tetragonal Au1 Nb1 Zr2(110) surface (P4/mmm), 4.8-Å-thick slab
functional: HSE06
remark: doubtful
D(E) averaged from about 0.2 eV below to about 0.2 eV above EF: 0.960 states/eV per atom

tetragonal Ni1 Sc3 Zn2(110) surface (P4/mmm), 6.8-Å-thick slab
functional: LDA
D(E) averaged from about 0.2 eV below to about 0.2 eV above EF: 1.098 states/eV per atom

hexagonal Pd2 Pt1 Sn3 Y3(101̄0) surface (P6̄2m), 6.4-Å-thick slab
functional: HSE06
D(E) averaged from about 0.2 eV below to about 0.2 eV above EF: 0.546 states/eV per atom

tetragonal ordered LaGa₀.₈Al₀.₂(101) surface (P4/mmm), 3.6-Å-thick slab
functional: r²SCAN
remark: doubtful
D(E) averaged from about 0.2 eV below to about 0.2 eV above EF: 1.323 states/eV per atom

MgY5Sc4 (P4/mmm), (110) surface, 7.3 Å film
functional: r²SCAN
D(E) averaged from about 0.2 eV below to about 0.2 eV above EF: 2.034 states/eV per atom

trigonal NiAl (nickel monoaluminide) (P3m1), (112̄0) surface plane, 8.2-Å-thick slab
functional: LDA
D(E) averaged from about 0.2 eV below to about 0.2 eV above EF: 0.733 states/eV per atom

LuPtAl (Pnma), (001) surface, 11.5 Å film
functional: r²SCAN
D(E) averaged from about 0.2 eV below to about 0.2 eV above EF: 0.586 states/eV per atom

Ta2ReS5Se (Cm), sheet, 1 layer
functional: LDA
D(E) averaged from about 0.2 eV below to about 0.2 eV above EF: 0.422 states/eV per atom